A Pb<sub>Zr</sub> center in zircon (ZrSiO<sub>4</sub>) was studied in HSE (remark: a charge may not be stable; a further charge may be stable), where its q<sub>max</sub> (stable charge states) equals 0.00 e.